Computed values

| Crystal | Symmetry | System | Theory | Remark | Result |
|---|---|---|---|---|---|
| hexagonal wurtzite Al0.86B0.14N(0001) slab between the Si-terminated (111) surfaces of two NiSi2 electrodes shorted together | - | 8 cation planes thick, ordered alloy with zigzag chains of the rarer cation, fluorite-type NiSi2 strained to fit the film, abrupt single-domain model, planes counted from the interface that the polarization points away from | r²SCAN+rVV10 | not checked against measurements; the electrode is strained by up to 5.8%; an electrode reconstructed | mean net Bader charge on the cations of cation layer 1 2.36 e; mean net Bader charge on the cations of cation layer 2 2.36 e; mean net Bader charge on the cations of cation layer 3 2.36 e; mean net Bader charge on the cations of cation layer 4 2.36 e; mean net Bader charge on the cations of cation layer 5 2.36 e; mean net Bader charge on the cations of cation layer 6 2.36 e |
| 4H-SiC | - | scandium–carbon defect pair (Sc_Si–C_i), 4H polytype, charge 0, spin 1/2, on the quasi-cubic site of Si, about Cs symmetry, nucleus: Si with 4 C at 1.75 to 1.86 Å, 2.82 Å from the atom with the most spin | r²SCAN on HSE06 geometries | the isotropic part lacks core polarization | isotropic hyperfine interaction with the ²⁹Si nucleus -87.4 MHz; axial spin-dipolar term b of the ²⁹Si A-tensor (A∥ = a_iso + 2b) -12.6 MHz |
| the aqueous cleavage of the Ge-Si bond of Ge(SiH3)(OH)F-SiH3 (a cluster model of SiGe) by F⁻ | - | 3 further explicit waters, etchant at 1 mol/L, an alternative to the lowest path found, associative path | r²SCAN-D4/SMD//B3LYP-D4 | this method missed its lab check; rough, as a constrained structure stands in for a saddle; ωB97M-V's barriers for Ge and SiGe are far above those from measured etch rates | Δ‡G at 25 °C (greatest increase from the reactants or any preceding local minimum) 125.9 kJ/mol |
| rearranged form of bare β-Si3N4(0001) | - | one impact of a neutral 50 eV Ar atom, incident at 30° from the normal, on a line that passes 0.99 Å from N 1.7 Å below the top and 1.98 Å from Si 1.9 Å below the top, slab at 0 K, depths below the host's highest atom, negative above it | r²SCAN molecular dynamics | one trajectory, not a mean | projectile kinetic energy at 0.8 fs 50.03 eV; projectile kinetic energy at 5 fs 49.95 eV; projectile kinetic energy at 9.2 fs 49.56 eV; projectile kinetic energy at 13.4 fs 48.05 eV; projectile kinetic energy at 17.6 fs 42.52 eV; projectile kinetic energy at 23.1 fs 30.67 eV |
| gaseous PtOCl2 | - | name: dichlorooxoplatinum | G0W0@ωB97X-D3(BJ)//ωB97X-D3(BJ) | not checked against measurements; a ground state's spin is unsure | binding energy of occupied level 1 counted down from the HOMO, degenerate levels counted once 10.5 eV; binding energy of occupied level 2 counted down from the HOMO, degenerate levels counted once 10.5 eV; binding energy of occupied level 3 counted down from the HOMO, degenerate levels counted once 10.9 eV; binding energy of occupied level 4 counted down from the HOMO, degenerate levels counted once 11.7 eV; binding energy of occupied level 5 counted down from the HOMO, degenerate levels counted once 11.7 eV; binding energy of occupied level 6 counted down from the HOMO, degenerate levels counted once 11.8 eV |
| NH2NH/Mo(110) with 2.3 EtCp nm⁻² preadsorbed | - | surface cell area 1.75 nm² | r²SCAN+rVV10//rev-vdW-DF2 | the same calculation in rev-vdW-DF2 missed its lab check on clean surfaces; the clean surface's cell may differ in width | coverage-induced change in adsorption energy from the clean surface (positive if weaker) 0.71 eV |
| formation of [Y(C2H4O7P2)(H2O)4]⁻ and 4 H2O from aqueous [Y(H2O)8]³⁺ and C2H4O7P2⁴⁻ | - | ligand, in any protonation state: 1-hydroxyethane-1,1-diphosphonate | r²SCAN-D4/SMD//B3LYP-D4 with 12 explicit outer waters | the same calculation in ωB97M-V/SMD missed its lab check; the method's mean absolute error on like measurements is 2.9 log units | log10 of the complex formation constant at 25 °C 15.7 |
| perovskite SrZrO3 with 1 Mg_Zr and 2 Ta_Zr substitutions in 8 formula units | - | lowest-energy configuration found, zero stress, space group P-1, pseudocubic axes with a ≤ b ≤ c | PBEsol on r²SCAN+rVV10 geometries | not checked against measurements | a-axis Born effective charge averaged over the Ta atoms 7.09 e; mean Born charge of tantalum in the b direction 6.48 e; ⟨Z*cc⟩ of Ta 6.49 e; a-axis Born effective charge averaged over the Zr atoms 5.84 e; mean Born charge of zirconium in the b direction 6.01 e; ⟨Z*cc⟩ of Zr 6.01 e |
| normal spinel MgAl2O4 | - | niobium replacing magnesium (NbMg) | r2SCAN | the spin is unsure | on-site magnetic moment of Nb in the +1 charge state, integrated over the PAW sphere 1.55 μ_B; on-site magnetic moment of Nb in the 0 charge state, integrated over the PAW sphere 1.95 μ_B; on-site magnetic moment of Nb in the -2 charge state, integrated over the PAW sphere 1.77 μ_B |
| isolated slab with 8 metal-atom layers built from bulk P21/c Hf0.5Zr0.5O2 in the (011) orientation | - | Hf/Zr on alternate atomic planes, both surfaces substituted, each with 1 × (3 O → 2 N) per 38 Å² cell | r²SCAN+rVV10 | not checked against measurements | surface energy (mean of both faces, relative to the crystal and free NH3 and H2O at 0 K) 3.99 J/m2; energy with respect to the bulk monoclinic (P21/c) phase and isolated NH3 and H2O molecules at 0 K 1171.3 meV per cation; reaction energy per 3 O replaced by 2 N in the bare film, consuming NH3 and releasing H2O (negative if favorable) 4.940 eV; absolute electrostatic potential energy difference between the vacuum regions on either side of the slab 0.04 eV; Δ(E_vac − E_VBM) relative to the bare film (bulk VBM, mean of the two faces) -0.98 eV |
| Mo3Al | Pm-3n | Cr3Si-type structure, in tension along [111], other stresses relaxed | PBEsol | the same calculation in r2SCAN missed its lab check | ideal strength in tension (first peak of the true stress vs. strain curve) 33.8 GPa |
| Sn | I41/amd | white-tin-type structure, (010)[100] shear, other stresses relaxed | PBEsol | the structure may change to another form before the highest stress | shear stress based on instantaneous area at a shear strain γ of 7.9% 1.49 GPa; shear stress based on instantaneous area at a shear strain γ of 8.3% 1.55 GPa; shear stress based on instantaneous area at a shear strain γ of 8.8% 1.61 GPa; shear stress based on instantaneous area at a shear strain γ of 10.5% 1.81 GPa; shear stress based on instantaneous area at a shear strain γ of 12.2% 1.94 GPa; shear stress based on instantaneous area at a shear strain γ of 14% 2.00 GPa |
| antiferrodistortive SrTiO3 | - | cadmium replacing titanium (CdTi), total magnetic moment 0 μB for q = 0 and 1 μB for q = -1 | HSE06 | one charge is never the lowest (negative U); depends on the cell's size; may include a distortion of the host itself | total mass-weighted distortion ΔQ (0/-1) 4.08 amu^½ Å; maximum displacement of any atom between the q = 0 and q = -1 geometries 0.60 Å |
| non-crystalline In-Zn oxide of metal composition In:Zn = 2:1 | - | In atom (bonded to 5 O at 2.08 to 2.26 Å), pristine, quenched model 4 | HSE06 on r²SCAN geometries | such values missed their lab check, which had only other elements; a learned potential made the glass | ¹¹⁵In quadrupolar coupling constant C_Q 173 MHz |
| F-terminated Si(100)-(2×1) (one F per dimer atom) | - | Zr atom (bonded to 4 N, and to F of the surface) of intact adsorbed Zr(NMe2)4, areal coverage of 0.85 per square nanometer | r²SCAN+rVV10 | at best metastable, as a reacted form is lower | Zr-N bond length (min) 2.00 Å; Zr-N bond length (max) 2.42 Å; zirconium–fluorine bond distance to the surface 2.27 Å; z coordinate relative to the highest non-hydrogen atom of the slab without adsorbate 2.1 Å |
| Ga2O3 with an amorphous structure | - | O atom (bonded to 2 Ga at 1.79 to 1.84 Å), pristine, quenched model 6 | HSE06 on r²SCAN geometries | such values missed their lab check; a learned potential made the glass | ¹⁷O quadrupolar coupling constant C_Q -6.13 MHz |